First-principles data

Compound & Space group & Case & Method & Remark & Result & experimental value \\
\hline
Cd1 Cl2 Cs2 F2 & #139 & - & DFT-PBE & - & volume 31 Å³ per atom & - \\
ordered Sc$_{0.5}$In$_{0.5}$N & #10 & Sc$_\text{In}^{0}$ defect (site 1 of 2), 24-atom supercell, elemental reference states & MACE-MPA-0 (machine-learned potential) & - & formation energy -4.6 eV & - \\
(010) ordered CdSe$_{0.2}$Te$_{0.8}$ surface & #160 & t$_{film}$ = 9.1 Å & DFT-PBEsol & - & ionization energy 5.3 eV & - \\
(100) ordered PdGe$_{0.5}$Si$_{0.5}$ surface & #31 & t$_{film}$ = 5.2 Å & DFT-PBE & - & work function 4.5 eV & - \\
YSc2InN4 & C2/m & (010) surface, 8.2 Å film & DFT-PBEsol & - & surface energy 2.4 J/m² & - \\
willemite-II Si3N4 & I-43d & C substituting for N, 1 in 16 & r²SCAN+rVV10 & - & net spin moment of the cell 1 μB; largest spin moment on one atom 0.383 μB & - \\
(11$\bar{2}$0) ordered Mg$_{0.5}$Cd$_{0.5}$S surface & #160 & t$_{film}$ = 4.1 Å & HSEsol & - & electron affinity 3.3 eV & - \\
Hf1 S5 Se1 Sn2 & #8 & two-dimensional crystal, 2-layer stack & PBE+D3(BJ) & doubtful & electron affinity 5.6 eV & - \\
(10$\bar{1}$0) hexagonal close-packed Pd surface & - & t$_{film}$ = 9.4 Å & DFT-r2SCAN & - & density of states within about 0.2 eV of the Fermi level 1.581 states/eV per atom & - \\
HfZrC2 & P4/mmm & (110) surface, 4.6 Å film & DFT-r2SCAN & doubtful & work function 2.9 eV & - \\
TaVN2 & Imm2 & - & MACE-MPA-0 (machine-learned potential) & - & formation energy -1.0 eV per atom & - \\
Al2 In1 P3 & - & (010) thin film, ~12 Å thick ({110} of the parent cubic lattice) & HSE06@PBE & - & ionization energy 6.0 eV & - \\
ordered W$_{0.5}$Mo$_{0.5}$SSe & #164 & Bi$_\text{W}$ defect, 1 of 6 replaced & PBE+D3(BJ) & doubtful & net spin moment of the cell 0.270 μB; largest spin moment on one atom 0.058 μB & - \\
ordered Hf$_{0.25}$Ti$_{0.75}$N & #65 & - & DFT-PBEsol & - & density of states within about 0.4 eV of the Fermi level 0.396 states/eV per atom & - \\
(11$\bar{2}$0) Ni1 Se2 Zn1 surface & #166 & t$_{film}$ = 5.4 Å & DFT (LDA) & doubtful: it includes the strain energy of another functional's geometry & surface energy 0.9 J/m² & - \\
(110) LT-TiPtGe surface & - & t$_{film}$ = 10.4 Å & PET-OMAD-S (machine-learned potential) & - & surface energy 2.0 J/m² & - \\
(100) ordered In$_{0.2}$Ga$_{0.8}$As surface & #82 & t$_{film}$ = 9.1 Å & DFT-r2SCAN & - & calculated band gap 1.0 eV & In0.2Ga0.8As (alloy, F-43m): band gap = 1.13 eV (film, 300 K, direct; epitaxial single crystal on (100) GaAs, n = 1e17-1e18 cm-3, electroreflectance) \\
S1 Se1 Zr1 & #12 & two-dimensional crystal, 1L & HSE06@PBE & - & calculated smallest direct gap 1.748 eV & - \\
HfNbO4 & P-4m2 & - & RPBE & doubtful & density of states within about 0.4 eV of the Fermi level 0.525 states/eV per atom & - \\
Al2O3 & - & (100) film, about 12 Å thick & GLLB-SC & - & calculated smallest direct gap 8.246 eV & - \\
(001) cubic SnTe surface & - & t$_{film}$ = 18.9 Å & DFT-PBE & - & electron affinity 3.7 eV & SnTe (Fm-3m): electron affinity = 4.2 eV (8e+20 carriers per cm³, from Al-Al2O3-SnTe junction, tunnelling) \\
(001) Hf1 O2 surface & #61 & t$_{film}$ = 10.2 Å & DFT-PBEsol & - & ionization energy 7.1 eV & - \\
(100) ferroelectric orthorhombic ZrO$_{2}$ surface & - & t$_{film}$ = 10.5 Å & DFT-PBE & doubtful: it includes the strain energy of another functional's geometry & surface energy 1.1 J/m² & ZrO2 (monoclinic, P21/c): mean surface energy = 3.4 J/m² (surface enthalpy, anhydrous surface, averaged over facets, calorimetry on nanoparticles) \\
(11$\bar{2}$0) C2 Na2 Pd1 surface & #164 & t$_{film}$ = 6.7 Å & DFT-r2SCAN & - & electron affinity 3.3 eV & - \\
rock-salt YSe & - & Te$_\text{Se}$ defect, 1 of 16 replaced & DFT-PBE & - & density of states within about 0.4 eV of the Fermi level 0.525 states/eV per atom & - \\
NaTlSb2Te4 & P-1 & neutral Tl-on-Te antisite (next to 2 Na, 3 Sb and 1 Tl), 32-atom cell & DFT-HSE06 & - & largest spin moment on one atom 0.140 μB & - \\
ordered PtNiGe$_{0.5}$Si$_{1.5}$ & #6 & - & DFT-PBEsol & - & lattice constant a 5.383 Å; lattice constant b 3.474 Å; lattice constant c 5.849 Å & - \\
MnP-type NiSi & Pnma & (100) surface, 10.2 Å film & DFT-PBE & - & work function 4.8 eV & NiSi (Pnma): work function = 4.84 eV (approximate value) \\
C1 Si7 & #8 & - & PET-OMAD-S (machine-learned potential) & - & energy of mixing from Si and C in the C2/m structure 128.8 meV/atom & - \\
(001) rock-salt YAs surface & #225 & t$_{film}$ = 14.6 Å & DFT-PBE & - & surface energy 0.7 J/m² & - \\
O4 Ru1 Zr1 & #65 & Bi$_\text{Ru}$ defect, 1 of 4 replaced & DFT-PBE & doubtful: the moment doesn't fit the electron count, so bands are partly filled on this k-mesh & net spin moment of the cell 1.69 μB; largest spin moment on one atom 1.038 μB & - \\
Hf1 Se1 Te1 & #156 & two-dimensional crystal, 1L & DFT (LDA) & - & density of states within about 0.2 eV of the Fermi level 0.248 states/eV per atom & - \\